Calculated properties

HSE predicts that the Sc_Te defect in tellurium(IV) oxide [C2/c] (1/8 substitution) (remark: doubtful: it includes the strain energy of another functional's geometry) has a substitution energy of -4.00 eV.
GGA-PBEsol predicts that Sn substituting for Si (site 1 of 2) in Hf5Si4 [P41212] (1 in 16) has a density of states within about 0.4 eV of the Fermi level of 0.506 states/eV per atom.